DFT results

DFT (r2SCAN) gives LiPdCd2 [Fm-3m, #225] a formation energy per atom of -0.42 eV/atom. DFT (r2SCAN) predicts that MnFe2As [P4/mmm, #123] has a formation energy per atom of -0.07 eV/atom.